Calculated properties

At the RPBE on r²SCAN geometries level, Co migration by the interstitial mechanism in W in Pm-3n (remark: the same calculation in r2SCAN missed its lab check) shows an E_saddle,max − E_sub of 4.53 eV.
According to transition-state theory on rev-vdW-DF2//r²SCAN+rVV10, the reaction Ge (second layer) + Si (top layer) → Ge (top layer) + Si (second layer) (direct exchange between the top two layers; the two bonded atoms swap places directly, with no adatom or vacancy to help) on clean strained-Si (001) surface (2×1, −1.5% in-plane strain) (2.29 nm² cell) (remark: not checked against measurements; a bare dimer is flat rather than buckled in some state; its electronic state is in doubt) has a base-10 logarithm of the barrier-crossing rate constant in s⁻¹ at 400 °C of 4.1, a base-10 logarithm of the barrier-crossing rate constant in s⁻¹ at 600 °C of 6.3, a base-10 logarithm of the barrier-crossing rate constant in s⁻¹ at 800 °C of 7.6 and a base-10 logarithm of the barrier-crossing rate constant in s⁻¹ at 1000 °C of 8.5.
According to r²SCAN + Boltzmann transport with a constant relaxation time, Hf5 Ni1 Sb3 in P63/mcm, hexagonal (r2SCAN structure) (remark: this method missed its lab check on Hall coefficients for a constant mean free path; the mean Hall coefficient's sign depends on the scattering that is assumed; so anisotropic that a polycrystal's value can lie far from the mean) has an ordinary Hall effect (OHE) coefficient in a weak a-axis magnetic field at 295 K (negative for electrons) of 0.963 ×10⁻¹⁰ m³/C, an initial slope dρ_H/dB of the ordinary Hall resistivity at 295 K for B ∥ c (negative if electron-like) of -11.0 ×10⁻¹⁰ m³/C and a direction-averaged ordinary low-field Hall coefficient R_H at 295 K (negative for electrons) of -3.01 ×10⁻¹⁰ m³/C.
At the HSE06-D3(BJ)//r²SCAN+rVV10 level, the etch reaction AlF3(s) + 2 HBr(g) → AlFBr2(g) + 2 HF(g) of bulk AlF3 crystal in R-3c (remark: only r2SCAN+rVV10 has a lab check's verdict) shows an overall energy of reaction per atom etched of 3.41 eV.
At the GGA-PBEsol level, monoclinic (P21/c) Hf0.5Zr0.5O2 with Ca on 3.12% of the cation sites and compensating vacancies on 1.56% of the O sites (clamped to the polar phase's (111) plane at -1% biaxial strain, in its own lowest orientation, one quasi-random Zr16Hf15CaO63 cell) (remark: not checked against measurements; the monoclinic phase is strongly distorted) shows a min(a_pc, b_pc, c_pc) of 5.059 Å, an intermediate pseudocubic lattice parameter of 5.163 Å and a largest of the three pseudocubic cell lengths of 5.369 Å.
At the transition-state theory on optB88-vdW//r²SCAN+rVV10 level, Mo(C6H6)2 adsorbed on a full inhibitor layer of bis(dimethylamino)dimethylsilane (bound by SiMe2(NMe2)2 + H* → SiC4H12N* + C2H7N; 1.8 per nm²), less one molecule per cell, on amorphous Al2O3 with 7.2 OH/nm² (1.11 nm² cell, gas at 10 Pa) (remark: not checked against measurements; a structure isn't fully relaxed; one patch of a glass that a learned potential made; the slab has a lower form; with estimated vibrations) shows a base-10 logarithm of the equilibrium fractional coverage of the intact adsorbate at 250 °C, without reactions of -1.5.
According to PBE0-D3(BJ) on r²SCAN+rVV10 geometries, the reaction Si-Si + H2O → Si-OH + H-Si of one molecule with one Si-Si bond in a-Si:H with C_H = 10 at.% (simulation cell: H12Si108) (at one 2.43 Å bond picked for a low transition state and for a low product, with the attacked Si bonded to 4 Si, and the leaving Si to 4 Si at angles of 62°, 91° and 119° to the bond) (remark: barely checked against measurements; a learned potential made the glass; probably about 0.2 eV too low, to judge by coupled cluster on molecules; the highest of 2 saddles) has a transition-state energy above the molecule's lowest state beside the bond of 0.57 eV.
At the LAK on r²SCAN geometries level, an O atom (of a hydroxyl; neighbours Zn at 1.99 Å (which has 5 O), Zn at 2.01 Å (4 O); H at 0.969 Å; 0.97 Å from the defect) at interstitial H (charge -1; as a hydroxyl; nearest metals Zn at 2.4 Å, Zn at 2.5 Å, Zn at 2.8 Å, In at 2.9 Å and Ga at 2.9 Å) in amorphous mixed oxide of indium, gallium and zinc in the atomic proportions 1:3:2 (remark: such values missed their lab check; a learned potential made the glass; metals trap two of the electrons, and in HSE06 such forms are almost never as stable as charge +1) shows a nuclear quadrupole coupling constant C_Q of ¹⁷O of -6.83 MHz and an asymmetry parameter η of the electric field gradient tensor of 0.26.
According to ωB97X-D3(BJ), gaseous Mo(PMe3)⁻ (sextet, anion of: (trimethylphosphine)molybdenum) has a zero-point energy E_ZP of 3.099 eV.
According to PBE0-D3(BJ)//ωB97X-D3(BJ), the dissociative attachment process e + BOI → O + BI⁻ in the gas phase (remark: not checked against measurements) has a 0 K thermochemical limit for the reaction of 7.76 eV.
According to DD-PBE0, H interstitial in amorphous Ga-Zn-O (Ga:Zn = 5:1) (Fermi level at the conduction band minimum, against ½H2) (remark: a learned potential made the glass; not checked against measurements) has a standard deviation over samples of the lowest formation energy among all sites, charge +1 of 0.28 eV and a standard deviation σ over samples of the formation energy E_f(q = -1) at each sample's most stable site, with q = -1 limited to hydride geometries of 0.18 eV.
According to GGA-PBEsol, platinum at the carbon position in 4H-carborundum (4H polytype, quasi-cubic (k) C site, neutral) (remark: from a small supercell, whose images affect the defect strongly) has a separation between the platinum atom and each of its 3 nearest silicon atoms of 2.26 Å, a radial force constant k_r between Pt and each of its 3 nearest Si neighbours of 12.8 eV/Å², a d(Pt–Si) for the 4th nearest Si atom of 2.29 Å and a spring constant along the line from platinum to the 4th closest silicon atom of 12.7 eV/Å².
At the optB88-vdW//rev-vdW-DF2 level, AlBr3 on the Al-terminated (110) surface of Al3Ta (remark: the same calculation in rev-vdW-DF2 missed its lab check on binding energies) shows a free energy of adsorption with harmonic vibrational contributions at 200 °C and 10 Pa of -1.09 eV, a free energy of adsorption with harmonic vibrational contributions at 300 °C and 10 Pa of -0.83 eV and a free energy of adsorption with harmonic vibrational contributions at 400 °C and 10 Pa of -0.57 eV.
According to r²SCAN + T-matrix and Boltzmann transport, lithium at the tin position in rutile tin(IV) oxide (charge -3, no free-carrier scattering, 1e20 defects/cm³) (remark: this method missed its lab check on dopants that give free carriers; the defect's scattering is probably a little low) has an average inverse phonon lifetime due to defects at 1.5 THz of 2.8 ns⁻¹, an average inverse phonon lifetime due to defects at 2 THz of 9.5 ns⁻¹, an average inverse phonon lifetime due to defects at 3 THz of 73 ns⁻¹, an average inverse phonon lifetime due to defects at 4 THz of 94 ns⁻¹, an average inverse phonon lifetime due to defects at 6 THz of 150 ns⁻¹ and an average inverse phonon lifetime due to defects at 8 THz of 120 ns⁻¹.
At the r²SCAN+rVV10 level, one N2 molecule in compacted SiO2 glass (at one cell's lowest site, centred 2.47 Å from the nearest atom of the undisturbed glass, closest contact N to O 2.67 Å, at rest) (remark: the glass is a bond-switching model) shows a highest harmonic frequency from the guest-only partial Hessian of 2490 1/cm, a 2nd highest harmonic normal-mode frequency of the gas species with the glass network fixed of 230 1/cm, a 3rd highest harmonic eigenfrequency of the guest with the glass immobilised of 220 1/cm, a 4th highest guest harmonic frequency in the frozen-host approximation of 170 1/cm, a 5th highest guest harmonic frequency in the frozen-host approximation of 110 1/cm and a 6th highest guest harmonic frequency in the frozen-host approximation of 70 1/cm.
According to transition-state theory on optB88-vdW//r²SCAN+rVV10, bis(ethylbenzene)molybdenum adsorbed on a full inhibitor layer of ethanol (bound by EtOH → C2H5O* + ½ H2; 5.9 per nm²), less one molecule per cell, on bare Mo(110) (1.54 nm² cell) (remark: not checked against measurements; the reference layer relaxed to a lower form; with estimated vibrations) has an Arrhenius activation energy of molecular desorption at 250 °C of 0.82 eV, a log10 of the rate constant for non-dissociative desorption in s⁻¹ at 150 °C of 8.7, a log10 of the rate constant for non-dissociative desorption in s⁻¹ at 250 °C of 10.6 and a log10 of the rate constant for non-dissociative desorption in s⁻¹ at 350 °C of 11.8.